Computed values

r²SCAN run on AuMn2NNi (P4/mmm, tetragonal) finished: shear modulus G = 74.0 GPa, elastic modulus (E) = 192 GPa, Poisson's ratio σ = 0.30, D_calc = 10.2 g/cm3, bulk modulus of elasticity = 156 GPa, universal elastic anisotropy index = 0.15
r²SCAN run on Co2NTa4 (Fd-3m, cubic) finished: Co-site Vzz = 2.67 ×10²¹ V/m², η of the EFG at Co = 0.00, size of the Co NMR quadrupolar coupling CQ = 27.1 MHz, highest-frequency Co NQR line = 5.82 MHz, N-site Vzz = -0.06 ×10²¹ V/m², η of the EFG at N = 0.00
HSE06 run on N3WY (P21/m, monoclinic) finished: calculated direct band gap = 2.40 eV, bandgap calculated with spin–orbit coupling (SOC) = 2.41 eV, calculated lowest direct bandgap including spin-orbit interaction = 2.41 eV
r²SCAN+rVV10 run on AsClRb4 (I41/amd, tetragonal) finished: formation energy per atom = -1.00 eV per atom
r²SCAN run on BaLaMg6 (Amm2, orthorhombic) finished: unscreened plasma frequency = 2.54 eV, RMS Fermi velocity = 2.62 ×10⁵ m/s, product of electrical resistivity ρ and carrier mean free path λ = 22.3 ×10⁻¹⁶ Ω m², smallest principal plasma frequency = 2.16 eV, ωp,max = 2.81 eV, product of resistivity and electron mean free path along the most favourable axis = 19.4 ×10⁻¹⁶ Ω m²
r²SCAN run on Pd5PtAs (P4/mmm) finished: mean Bader charge on palladium atoms = 0.00 e, mean Bader charge on platinum atoms = -0.31 e, mean Bader charge on arsenic atoms = 0.29 e
r²SCAN run on Pt14RhV (P4/mmm, tetragonal) finished: V/N = 15.1 Å³/atom
r²SCAN+rVV10 run on Ba4I3Rh (P2/c, monoclinic) finished: Rh-site Vzz = -10.9 ×10²¹ V/m², η of the EFG at Rh = 0.01
r²SCAN run on Fe17Yb2 (P63/mmc, hexagonal) finished: occupation n_5d per Yb atom = 2.5, occupied Yb 5d band center relative to the Fermi level = -2.63 eV, occupation n_4f per Yb atom = 13.6, occupied Yb 4f band center relative to the Fermi level = -0.71 eV, occupation n_3d per Fe atom = 6.7, occupied Fe 3d band center relative to the Fermi level = -2.48 eV
r²SCAN run on LuO6SbSn (P312, trigonal) finished: occupation n_5d per Lu atom = 1.1, lutetium 5d band centre (filled states only, valence band top at zero) = -2.60 eV, occupation n_4f per Lu atom = 14, lutetium 4f band centre (filled states only, valence band top at zero) = -1.67 eV, occupation n_5s per Sn atom = 0.6, tin 5s band centre (filled states only, valence band top at zero) = -5.95 eV
r²SCAN run on Co2Hf3Ni (Cmmm, orthorhombic) finished: mean Bader charge on hafnium atoms = 1.37 e, mean Bader charge on cobalt atoms = -1.34 e, mean Bader charge on nickel atoms = -1.42 e
HSE06 run on Ca4Te3Br2 (C2/m) finished: calculated band gap = 2.97 eV
HSE06 run on Cu2NbNdO8Sr2 (I4/mcm, tetragonal) (remark: 4f levels left out) finished: calculated direct band gap = 3.17 eV
r²SCAN run on FeGeHf (P-62m, hexagonal) finished: logarithmic volume derivative of the magnetic moment = 1.86, bulk modulus of elasticity = 145 GPa
r²SCAN+U+rVV10 run on H4N2O3W (P3221, trigonal) finished: bulk elastic modulus = 38 GPa
r²SCAN run on Am2N4Np (Pbam, orthorhombic) finished: mean Bader charge on neptunium atoms = 2.32 e, mean Bader charge on americium atoms = 1.80 e, mean Bader charge on nitrogen atoms = -1.48 e
r²SCAN run on Ge2NdNi (Cmcm, orthorhombic) finished: CIELAB lightness = 74, CIELAB a* = 1, b* (CIELAB color) = 0.00, colour coordinate C* (CIELAB) = 1
r²SCAN+U run on BaO8TaV2 (P1, triclinic) finished: mean Bader charge on barium atoms = 1.68 e, mean Bader charge on tantalum atoms = 3.04 e, mean Bader charge on vanadium atoms = 2.22 e, mean Bader charge on oxygen atoms = -1.15 e
r²SCAN run on Al2BGdOs2 (P4/mmm, tetragonal) finished: occupation n_3p per Al atom = 2.1, occupied Al 3p band center relative to the Fermi level = -3.34 eV, occupation n_2p per B atom = 2.4, occupied B 2p band center relative to the Fermi level = -4.36 eV
r²SCAN run on CaGa3Ir2 (Cmcm, orthorhombic) finished: partial DOS of Ca 3d states at EF per eV and Ca atom = 0.41, partial DOS of Ir 5d states at EF per eV and Ir atom = 0.47, partial DOS of Ga 4s states at EF per eV and Ga atom = 0.032, partial DOS of Ga 4p states at EF per eV and Ga atom = 0.29
r²SCAN+rVV10 run on Sr5OSe4 (I4) finished: calculated hydrostatic deformation potential of the lowest direct gap (dE/d ln V) = 2.32 eV, bulk modulus of elasticity = 47.0 GPa
r²SCAN run on Ca3F10Rb4 (I4/mmm, tetragonal) finished: calculated band gap = 7.00 eV
r²SCAN+SOC run on Co8Sc3Sn (P3m1, trigonal) finished: mL(Sn) with the spin axis along [0.13 −0.13 1] = -0.003 μB, Sn orbital moment for magnetization along [110] = -0.003 μB
r²SCAN run on As4P3SY8 (R-3m, rhombohedral) finished: NN Y–P separation = 2.84 angstrom, NN Y–As separation = 2.86 angstrom, NN Y–S separation = 2.87 angstrom